We ran optB88-vdW on CaMgAu2 (C2/m) and found that its calculated bandgap is 0.00 eV.